DFT results

Si$_3$Ge (P-4m2) with a substitutional Bi concentration of 1.9×10²⁰/cm³ (0.521% of Si lattice sites), ordered alloy, periodic neutral dopants, site beside 2 Si and 2 Ge, undoped r2SCAN lattice, site symmetry mm2, no SOC
functional: TASK on r2SCAN geometries
remark: not checked against measurements; another form is close in energy, and other methods may prefer it
Ω$_{cell}$ × rms electron–dopant matrix element M$_{kk}$′ for k and k′ 0.40 Å⁻¹ apart at 0.20 eV from the band edge: 89 eV Å³